MgCdS$_{2}$ in R-3m by N12 (remark: without LO-TO splitting) → highest zone-center phonon frequency 391 cm⁻¹
Pb$_{4}$Si$_{3}$C in P3m1 by DFT (LDA) (remark: doubtful: it includes the strain energy of another functional's geometry) → formation energy 0.80 eV per atom